Calculations on NH3 adsorbed on the Ru(0001) surface with 1.9 preadsorbed acetylacetonate ligands per nm² (1.59 nm² cell, acac: acetylacetonate) with r2SCAN+rVV10//rev-vdW-DF2 (remark: the same calculation in rev-vdW-DF2 missed its lab check on clean surfaces; the clean surface's cell may differ in width) yield an adsorption energy penalty vs. the clean surface (positive = weaker binding) of -0.42 eV. Calculations on the initial uptake of tetrakis(dimethylamido)hafnium after the inhibitor 3-hexyne (100 Pa; a layer with a one-molecule gap in each cell wherever it stays) on bare Pt(111) versus amorphous HfO2 with 6.7 OH per nm² (precursor at 10 Pa) with transition-state theory on r2SCAN+rVV10 (no better than guessing on published processes) (remark: this method missed its lab check on sticking probabilities; first steps on ideal surfaces, not a film's selectivity; one patch of a glass that a learned potential made; this approach missed its lab check on selectivity; uptake on Pt(111) is rough) yield a log10(R_Pt(111)/R_HfO2) for uptake at 150 °C of -2.0, a log10(R_Pt(111)/R_HfO2) for uptake at 250 °C of -3.6 and a log10(R_Pt(111)/R_HfO2) for uptake at 350 °C of -4.6. Calculations on MoONCl adsorbed on Mo/N-terminated β-Mo2N(001) with rev-vdW-DF2 yield a shortest Mo(adsorbate)–Mo(surface) bond length of 2.54 Å, a shortest adsorbate-to-substrate N–Mo bond distance of 2.07 Å, a shortest adsorbate-to-substrate O–Mo bond distance of 2.03 Å, an internal Mo-Cl bond length of the adsorbate of 2.30 Å, an internal Mo-N bond length of the adsorbate of 1.83 Å and an internal Mo-O bond length of the adsorbate of 1.83 Å. With r2SCAN with half a core hole, we obtain for an O atom (neighbours Ga at 2.02 Å (which has 4 O), Zn at 2.03 Å (4 O), In at 2.14 Å (5 O), In at 2.15 Å (5 O); 2.39 Å from the defect) at an O vacancy (charge 0; the missing O was bonded to 1 In, 1 Ga and 2 Zn; nearest metals Ga at 1.7 Å, In at 1.8 Å, Zn at 1.9 Å, Zn at 2.8 Å and Zn at 2.9 Å) in amorphous 5:1:6 indium-gallium-zinc oxide (spectral broadening 1 eV, measured ZnO peak used as the energy calibration standard) (remark: not checked against measurements; a learned potential made the glass) an O K-edge absorption cross section at the 1st of 2 peaks of 1.16 Mb and a maximum cross-section σ_max of O K-edge absorption peak 2 of 2 of 0.86 Mb. Calculations on a hydroxyl's O at interstitial H (charge +1) in amorphous InGaZnO4 (cooled at 270 K/ps) with r2SCAN with half a core hole (remark: such values missed their lab check; a learned potential made the glass; some sites include a lasting rearrangement of the glass) yield a variability (1 SD) of the shift in the intensity-weighted mean energy of the O K-edge absorption across 16 sites of 0.31 eV, a first-moment (centroid) shift ΔE of the O K-edge absorption versus the same atom in the defect-free host, mean for the 3 sites coordinated to 2 In and 1 Zn of 1.48 eV, a first-moment (centroid) shift ΔE of the O K-edge absorption versus the same atom in the defect-free host, mean for the 3 sites coordinated to 1 In and 1 Ga of 1.54 eV and a shift of the centroid of the O K-edge absorption (relative to the same atom without the defect, mean over the 3 sites where it's bonded to 1 In, 1 Ga and 1 Zn) of 1.64 eV. Calculations on rupture of the silicon–oxygen bond of the low-k organosilicate model compound Si(CH3)(OH)2-OSi(OH)3 by H3PO4 in an aqueous medium (3 added explicit waters, c(etchant) = 1 mol/L, along the associative path) with PBE0-D3(BJ)/SMD//B3LYP-D4 (remark: this method missed its lab check; in ωB97M-V/SMD it lies below a neighboring minimum, so is no barrier from that side) yield a ΔG‡(TS1) vs. separated reactants (Si–O formation, 25 °C) of 70.5 kJ/mol. Calculations on random vacancies on the Si sublattice of LuSi (space group Cmcm, No. 63) (c = 6.2/100 per lattice site, or 12% relative to Si sites only) with PBEsol yield a density of 8.52 g/cm³ and a ΔV/V0 vs. the defect-free crystal with equal site count (uncertainty ≥ 0.5 percentage points) of -0.8 %. With B3LYP-D4/C-PCM, we obtain for the sixth transition state in the aqueous cleavage of the Si-N bond of Si(NH2)3-NHSiH3 (a cluster model of silicon nitride) by water (helped by H3PO4) (3 further explicit waters, etchant at 1 mol/L, associative path; at this point: Si-N breaks) a Si-N bond distance (bond to the leaving group) of 2.662 Å and a magnitude of the unstable-mode frequency of 116 cm^-1. With r2SCAN + SOC + Boltzmann transport with a constant relaxation time, we obtain for Sn2IrCa (space group Cmcm, No. 63) (r²SCAN meta-GGA geometry, axes labelled b, c, a from longest to shortest) (remark: the same calculation in r2SCAN missed its lab check on Hall coefficients for a constant mean free path) an ordinary low-field Hall coefficient RH for B ∥ a at 295 K (negative for electrons) of 5.52 ×10⁻¹⁰ m³/C, an ordinary Hall coefficient for B ∥ b and ωcτ ≪ 1 at 295 K (RH < 0 for electrons) of 6.77 ×10⁻¹⁰ m³/C, a normal Hall coefficient at 295 K in a weak magnetic field parallel to c (negative for n-type conduction) of 3.70 ×10⁻¹⁰ m³/C and a low-field ordinary Hall constant at 295 K, averaged over field directions (positive if hole-like) of 5.33 ×10⁻¹⁰ m³/C. Calculations on heavily doped SiGe (F-43m) with 3.7% substitution of Si by Sb ([Sb] = 8.7×10²⁰ cm⁻³) (neutral dopants arranged periodically in an ordered alloy, fixed undoped r2SCAN cell, without spin-orbit interaction) with LAK on r2SCAN geometries (remark: the same calculation in HSE06 missed its lab check) yield an EF − EV of 1.343 eV, an electron Drude effective mass of 0.387 mₑ and a plasma energy Ep without background dielectric screening of 1.76 eV. Calculations on wurtzite AlN with Ca on 16.7% of the cation sites and Ge on 16.7% of the cation sites (stress-free, one quasi-random Al32Ca8Ge8N48 cell) with PBEsol (remark: the same calculation in r2SCAN+rVV10 missed its lab check) yield a thickness-extensional coupling factor squared, k_t² of 5.4 %. With r²SCAN, we obtain for Co diffusing by the vacancy mechanism in NiSi (space group Pnma, No. 62) (Si-substitutional, in a pair with V_Si, axes chosen so that c > a > b) (remark: this method missed its lab check; an upper bound) a Q at fixed vacancy concentration of 1.16 eV.